Computed values

formula & space group & case & theory & remark & result \\
\hline
orthorhombic Cu$_{2}$GeTe$_{3}$ (copper germanium telluride) & Cmc2$_{1}$ & - & DFT (PBEsol) & - & power reflection coefficient at 589 nm 38.95 %; index of refraction n for 589 nm light 3.368; extinction coefficient k at 589 nm 1.729; index of refraction n for 193 nm light 1.485; extinction coefficient k at 193 nm 2.396 \\
rocksalt indium phosphide & Fm$\bar{3}$m & Ni substitutional on In (Ni$_{\mathrm{In}}$), on 1 of 16 sublattice sites & HSE06 hybrid DFT & - & substitution energy E$_{sub}$ 0.13 eV \\
tetragonal IrCoGa$_{2}$ & P4/mmm & Al substitutional on Co (Al$_{\mathrm{Co}}$), on 1 of 8 sublattice sites & r2SCAN meta-GGA & doubtful & density of states within about 0.4 eV of the Fermi energy 0.280 states/eV per atom; spin polarization near the Fermi level 20.53 %; net spin magnetization integrated over the cell 4.108 μB; maximum site-projected spin moment 1.034 μB \\
tetragonal FeRh$_{2}$Sn (100) & I4/mmm & slab thickness = 8.2 Å & DFT-LDA & - & net magnetization 0.93 μ_B/atom \\
La3Rh2 & R-3 & neutral La vacancy (14-fold site), 30-atom cell & WC & - & density of states within about 0.4 eV of the Fermi energy 0.745 states/eV per atom \\
hexagonal SnMoTe$_{4}$ & P$\bar{6}$m2 & neutral Te vacancy defect (Vac$_{\mathrm{Te}}$) (next to 3 Mo), 24-atom cell, chemical potentials of the pure elements & r2SCAN+rVV10 & - & energy of formation 3.41 eV \\
MoMnAs & - & slab cut parallel to the (110) plane, ca. 8 Å thick, in the ordered crystal's own setting, outermost Mn sites occupied by Cr & DFT (PBEsol) & - & mean NN distance 2.373 Å; vertical distance between the top and bottom atoms 6.042 Å; d$_{NN}$ between a substituted site and the rest of the film 2.415 Å \\
monoclinic Ti$_{11}$Sb$_{5}$ & C2 & neutral B interstitial defect (B$_{\mathrm{i}}$), 32-atom supercell & HSE06 hybrid DFT & - & density of states within about 0.4 eV of the Fermi energy 0.601 states/eV per atom \\
orthorhombic ordered Ni$_{5}$SiSe$_{0.5}$S$_{1.5}$ & Amm2 & - & r2SCAN+D3(BJ) & - & formation enthalpy -0.49 eV atom⁻¹ \\
SnGe13 & P1 & neutral Ge vacancy (site 2 of 13), 28-atom cell & optB88-vdW & - & density of states within about 0.4 eV of the Fermi energy 0.198 states/eV per atom \\
monoclinic ordered Hf$_{0.6}$Zr$_{0.4}$N & Cm & neutral Hf vacancy defect (Vac$_{\mathrm{Hf}}$) (site 2 of 3), 30-atom supercell & DFT (PBEsol) & - & density of states within about 0.4 eV of the Fermi energy 0.319 states/eV per atom \\
orthorhombic Ca$_{8}$BiSbTe$_{4}$Br$_{2}$ & C222 & - & HSE06 hybrid DFT & - & theoretical band gap 1.18 eV \\
monoclinic La$_{2}$ZnRhO$_{6}$ (010) & P2$_{1}$/c & slab thickness = 11.3 Å & r2SCAN meta-GGA & - & net magnetization 0.10 μ_B/atom \\
orthorhombic MoCoGe (001) & Pnma & slab thickness = 3.5 Å & DFT (PBEsol) & - & workfunction 4.50 eV \\
Ge4Si11C & Cm & - & r2SCAN meta-GGA & - & density of states within about 0.4 eV of the Fermi energy 0.050 states/eV per atom \\
cubic tin dioxide & Pa$\bar{3}$ & Te substitutional on Sn (Te$_{\mathrm{Sn}}$), on 1 of 8 sublattice sites & DFT (PBEsol) & - & substitution energy E$_{sub}$ 2.55 eV \\
cubic HfCoNiGa & F$\bar{4}$3m & - & DFT (PBEsol) & without LO-TO splitting & top zone-centre optical mode 206 cm^-1 \\
monoclinic Au$_{3}$Zn$_{8}$ & C2/m & - & optPBE-vdW & - & density of states within about 0.4 eV of the Fermi energy 0.238 states/eV per atom \\
tetragonal V$_{5}$Se$_{4}$ & I4/m & Sb substitutional on vanadium (Sb$_{\mathrm{V}}$) (12-fold site), on 1 of 15 sublattice sites & r2SCAN meta-GGA & - & density of states within about 0.4 eV of the Fermi energy 0.655 states/eV per atom \\
rhombohedral Ca$_{2}$LaAl$_{9}$ & R$\bar{3}$m & Sr substitutional on Ca (Sr$_{\mathrm{Ca}}$), on 1 of 8 sublattice sites & HSE06 hybrid DFT & - & substitution energy E$_{sub}$ 0.23 eV \\
rhombohedral Pb$_{3}$CdTe$_{4}$ (11$\bar{2}$0) & R$\bar{3}$m & slab thickness = 9.0 Å & r2SCAN meta-GGA & - & E$_{surf}$ 0.21 J m-2 \\
orthorhombic NiCu$_{5}$Al$_{6}$ (010) & Cmmm & slab thickness = 6.2 Å & r2SCAN meta-GGA & - & mean NN distance 2.539 Å; z$_{max}$ − z$_{min}$ of the slab's atomic positions 4.260 Å; shortest interatomic distance 2.526 Å \\
BeCd3SeTe3 & Cm & - & HSE06 hybrid DFT & - & bulk modulus 45 GPa \\
rhombohedral CoPt$_{2}$Al$_{4}$ & R$\bar{3}$m & - & r2SCAN+rVV10 & - & density of states within about 0.2 eV of the Fermi energy 0.150 states/eV per atom \\